Calculated properties

Crystal	Theory	Remark	Result
interstitial H in amorphous In-Mg oxide (In:Mg = 5:1)	DFT-HSE06	a learned potential made the glass; not checked against measurements; the RPA puts such levels lower in energy	standard deviation over sites of the (+1/-1) transition level (only hydride configurations counted for charge -1) 0.20 eV
an O vacancy in amorphous In-Ga-Zn oxide (In:Ga:Zn = 3:2:1)	DFT-HSE06	a learned potential made the glass; not checked against measurements; the RPA puts such levels lower in energy; some of its traps are shallow in r2SCAN, and may ionise in a larger cell; at some sites another trap is over 1 eV lower	site-to-site variation (standard deviation) of the +2/0 level, after any energetically favourable hop at each charge 0.25 eV
Cl_O defect in a-Ga-Zn-O (Ga/Zn = 1/1)	DFT-HSE06	a learned potential made the glass; not checked against measurements; some of its traps are shallow in r2SCAN, and may ionise in a larger cell	site-to-site standard deviation of the +1/-1 thermodynamic transition level 0.22 eV